SiH2I adsorbed on Si-terminated tetragonal MoSi2(112) precovered with 3.6 (Cp) per nm² (1.65 nm² of surface per periodic cell) was studied in RPBE//rev-vdW-DF2 (remark: the same calculation in rev-vdW-DF2 missed its lab check on clean surfaces; the layer rearranges into a higher form than its reference, and a lower one may exist; the search may have missed a lower arrangement of the layer; the clean surface's cell may differ in width), where its E$_{ads}$ − E$_{ads}$(clean surface), positive if weaker equals 1.55 eV.
SiH$_2$I adsorbed on silicon-terminated Mo$_3$Si(110) after deposition of 8.9 at./nm² of silicon (1.35 nm² of surface per periodic cell) was studied in RPBE//rev-vdW-DF2 (remark: the same calculation in rev-vdW-DF2 missed its lab check on clean surfaces; an adsorbed state may be short-lived; the clean surface was searched harder than the layer), where its E$_{ads}$ − E$_{ads}$(clean surface), positive if weaker equals 0.42 eV.
Mo(N(CH$_3$)$_2$)4/Mo(321) with 10.8 nm⁻² of preadsorbed O (1.67 nm² of surface per periodic cell) was studied in optB88-vdW//rev-vdW-DF2 (remark: the same calculation in rev-vdW-DF2 missed its lab check on clean surfaces; the layer rearranges into a higher form than its reference, and a lower one may exist; an adsorbed state may be short-lived), where its E$_{ads}$ − E$_{ads}$(clean surface), positive if weaker equals 0.66 eV.
Al* on Ru(0001) with 13.2 pre-adsorbed Al* per nm² (1.59 nm² of surface per periodic cell) was studied in rev-vdW-DF2 (remark: this method missed its lab check on clean surfaces; the surface itself rearranges; the search may have missed a lower arrangement of the layer; the clean surface's cell may differ in width), where its E$_{ads}$ − E$_{ads}$(clean surface), positive if weaker equals 0.18 eV.
Within r2SCAN+rVV10//rev-vdW-DF2, Ir(C2H4)2Cp adsorbed on Ir(211) precovered with 7.7 O per nm² (1.82 nm² cell) (remark: the same calculation in rev-vdW-DF2 missed its lab check on clean surfaces; it binds differently on the clean surface) is found to have an E$_{ads}$ − E$_{ads}$(clean surface), positive if weaker of 3.30 eV.
SiH3SiH2 adsorbed on Co/Si-terminated CoSi(100) precovered with 1.9 (EtCp) per nm² (1.56 nm² cell) was studied in optB88-vdW//rev-vdW-DF2 (remark: the same calculation in rev-vdW-DF2 missed its lab check on clean surfaces; the clean surface's cell may differ in width), where its E$_{ads}$ − E$_{ads}$(clean surface), positive if weaker equals -0.05 eV.
Si$_2$Cl$_6$ on NiSi(111) (Ni/Si termination) precovered by N,N′-dimethylacetamidinate at 1.9 per nm² (1.54 nm² cell, Me-amd: N,N'-dimethylacetamidinate) was studied in optB88-vdW//rev-vdW-DF2 (remark: the same calculation in rev-vdW-DF2 missed its lab check on clean surfaces; the search may have missed a lower arrangement of the layer; the clean surface's cell may differ in width), where its E$_{ads}$ − E$_{ads}$(clean surface), positive if weaker equals -0.22 eV.
RuH$_2$(PF$_3$)$_4$ adsorbed on aluminum-terminated RuAl(100) after deposition of 14.9 at./nm² of aluminum (1.61 nm² of surface per periodic cell) was studied in optB88-vdW//rev-vdW-DF2 (remark: the same calculation in rev-vdW-DF2 missed its lab check on clean surfaces; an adsorbed state may be short-lived; the layer is metastable), where its E$_{ads}$ − E$_{ads}$(clean surface), positive if weaker equals -0.01 eV.
Within optB88-vdW//rev-vdW-DF2, Rh(CH$_2$CHCH$_2$)$_3$ adsorbed on Rh(211) with an H precoverage of 11.2 nm⁻² (1.78 nm² of surface per periodic cell) (remark: the same calculation in rev-vdW-DF2 missed its lab check on clean surfaces; an adsorbed state may be short-lived; it may split as it lands) is found to have an E$_{ads}$ − E$_{ads}$(clean surface), positive if weaker of 1.94 eV.
Within optB88-vdW//rev-vdW-DF2, Co(EtCp)2 adsorbed on Si-terminated CoSi2(111) precovered with 8.1 H per nm² (1.49 nm² of surface per periodic cell) (remark: the same calculation in rev-vdW-DF2 missed its lab check on clean surfaces; includes a transfer of charge that depends on the cell, and is probably overstated; the layer has a lower arrangement that the search missed; it binds differently on the clean surface) is found to have an E$_{ads}$ − E$_{ads}$(clean surface), positive if weaker of 0.34 eV.
adsorbed TiI4 on the Si-terminated (111) surface of C54-phase TiSi2 at a N(CH3)2 precoverage of 3.7 nm⁻² (simulation cell of 1.36 nm² in the surface plane) was studied in r2SCAN+rVV10//rev-vdW-DF2 (remark: the same calculation in rev-vdW-DF2 missed its lab check on clean surfaces; an adsorbed state may be short-lived; it binds differently on the clean surface), where its E$_{ads}$ − E$_{ads}$(clean surface), positive if weaker equals 0.51 eV.